First-principles data

formula, system, method, remark, result
amorphous In51Ga32Al17 oxide, -, r²SCAN+rVV10, a learned potential made the glass, specific heat capacity in the harmonic approximation at 100 K 0.181 J/g·K; specific heat capacity in the harmonic approximation at 150 K 0.269 J/g·K; specific heat capacity in the harmonic approximation at 200 K 0.338 J/g·K; specific heat capacity in the harmonic approximation at 250 K 0.390 J/g·K; specific heat capacity in the harmonic approximation at room temperature 0.429 J/g·K; specific heat capacity in the harmonic approximation at 400 K 0.479 J/g·K
amorphous 72.4Ta₂O₅–27.6BaO (mol%), -, r²SCAN+rVV10, a learned potential made the glass, ε_∞ 3.93; total static dielectric constant 18.0
amorphous 36.1La₂O₃–31.3HfO₂–23.1ZrO₂–9.5SiO₂ (mol%), -, r²SCAN+rVV10, a learned potential made the glass, density ρ 6.57 g cm⁻³
a-Ni₅₅N₂₀Al₁₄B₁₁, -, DFT-r2SCAN, a learned potential made the glass; this method failed its lab check, thermal conductivity (electronic + lattice) at room temperature 4.03 W m-1 K-1; electronic thermal conductivity κ_e at room temperature 3.33 W m-1 K-1; lattice thermal conductivity κ_L at room temperature 0.70 W m-1 K-1
a-Si₇₂H₂₈ (ρ = 2.238 g/cm³), -, r²SCAN+rVV10, a learned potential made the glass, Young's modulus 90.990 GPa; mean coordination number (MCN) 4.010; average bond length d_avg 2.319 Å; formation energy per atom (E_form) 0.228 eV/atom; hydrostatic pressure 5.301 GPa
amorphous Ni68Ti12Ta11N9, -, DFT-r2SCAN, a learned potential made the glass; this method failed its lab check, total thermal conductivity at 100 K 2.01 W m-1 K-1; total thermal conductivity at 150 K 2.86 W m-1 K-1; total thermal conductivity at 200 K 3.65 W m-1 K-1; total thermal conductivity at 250 K 4.41 W m-1 K-1; total thermal conductivity at 400 K 6.68 W m-1 K-1; total thermal conductivity at 500 K 8.21 W m-1 K-1
amorphous 65B₂O₃–35Al₂O₃ (mol%), -, r²SCAN with HSE06's shift, a learned potential made the glass, calculated optical band gap (Tauc) 6.995 eV; refractive index at 633 nm 1.518
amorphous Al65Ge22P8Si5 oxide, -, DFT-r2SCAN, a learned potential made the glass, static relative permittivity ε_r 7.830
amorphous Al76Hf24 oxide, -, r²SCAN+rVV10, a learned potential made the glass, density ρ 5.030 g cm⁻³; Young's modulus 157.382 GPa; average cation coordination number 5.009; average bond length d_avg 1.896 Å; formation energy per atom (E_form) -3.357 eV/atom
amorphous 63SiO₂–28.1Al₂O₃–8.9Y₂O₃ (mol%), -, DFT-HSE06, a learned potential made the glass, calculated E_g (with band tails) 5.778 eV
amorphous Zr57Ti22Bi21 oxide, -, r²SCAN+rVV10, a learned potential made the glass, density ρ 6.090 g cm⁻³; Young's modulus 117.926 GPa; average cation coordination number 6.181; average bond length d_avg 2.132 Å; formation energy per atom (E_form) -3.167 eV/atom
a-Sc₄₀O₆₀, Hf incorporated on the Sc site (HfSc), DFT-HSE06, this method failed its lab check; a learned potential made the glass, standard deviation of the (+1/0) charge transition level above the VBM across sites 0.12 eV; standard deviation of the (0/-1) charge transition level above the VBM across sites 0.30 eV
amorphous As30Se45Te25, -, r²SCAN with HSE06's shift, a learned potential made the glass, refractive index at 1550 nm 3.336
amorphous Zr56B25Ir14Si5, -, DFT-r2SCAN, a learned potential made the glass, specific heat capacity in the harmonic approximation at 500 K 0.287 J/g·K; specific heat capacity in the harmonic approximation at 600 K 0.292 J/g·K
a-Sb₂₀Te₈₀, -, r²SCAN+rVV10, a learned potential made the glass; this method failed its lab check; its conductivities tend to be low, κ at room temperature in the Allen-Feldman model 0.162 W m-1 K-1; thermal diffusivity coefficient at room temperature 0.143 mm²/s
amorphous Sn68Al18In14 oxide, -, r²SCAN+rVV10, a learned potential made the glass, minimum thermal conductivity at room temperature (Cahill-Pohl model) 1.0 W m-1 K-1; high-temperature minimum thermal conductivity (Cahill model) 1.2 W m-1 K-1; longitudinal sound velocity v_l 5.53 km s⁻¹; transverse elastic wave velocity 2.86 km s⁻¹
amorphous W₅₈B₃₇Ta₅ alloy, -, DFT-r2SCAN, a learned potential made the glass, specific heat capacity in the harmonic approximation at 100 K 0.0981 J/g·K; specific heat capacity in the harmonic approximation at 150 K 0.126 J/g·K; specific heat capacity in the harmonic approximation at 200 K 0.146 J/g·K; specific heat capacity in the harmonic approximation at 250 K 0.160 J/g·K; specific heat capacity in the harmonic approximation at room temperature 0.170 J/g·K; specific heat capacity in the harmonic approximation at 400 K 0.184 J/g·K
amorphous 75ZrO₂–25Ta₂O₅ (mol%), -, r²SCAN+rVV10, a learned potential made the glass, density ρ 6.68 g cm⁻³
amorphous 30.7Nb₂O₅–61.4TiO₂–7.8SiO₂ (mol%), -, r²SCAN+rVV10, a learned potential made the glass, specific heat capacity in the harmonic approximation at 100 K 0.220 J/g·K; specific heat capacity in the harmonic approximation at 150 K 0.342 J/g·K; specific heat capacity in the harmonic approximation at 200 K 0.438 J/g·K; specific heat capacity in the harmonic approximation at 250 K 0.511 J/g·K; specific heat capacity in the harmonic approximation at room temperature 0.565 J/g·K; specific heat capacity in the harmonic approximation at 400 K 0.638 J/g·K
amorphous Ge24As10Te58Se8, -, r²SCAN+rVV10, a learned potential made the glass; this method failed its lab check; its conductivities tend to be low, κ at room temperature in the Allen-Feldman model 0.124 W m-1 K-1; thermal diffusivity coefficient at room temperature 0.103 mm²/s
a-Zr₃₃.₃₃O₆₆.₆₇, Hf incorporated on the Zr site (HfZr), DFT-HSE06, this method failed its lab check; a learned potential made the glass; the carrier often lies away from the defect, standard deviation of the (+1/0) charge transition level above the VBM across sites 0.11 eV; standard deviation of the (0/-1) charge transition level above the VBM across sites 0.15 eV
amorphous 88.7Nb₂O₅–11.3SiO₂ (mol%), -, r²SCAN+rVV10, a learned potential made the glass, specific heat capacity in the harmonic approximation at 500 K 0.589 J/g·K; specific heat capacity in the harmonic approximation at 600 K 0.611 J/g·K
a-As₃₆Ge₁₁Se₅₃, -, r²SCAN with HSE06's shift, a learned potential made the glass, refractive index at 1550 nm 2.838
amorphous 52HfO₂–48BaO (mol%), -, r²SCAN+rVV10, a learned potential made the glass, ε_∞ 3.64; total static dielectric constant 15.6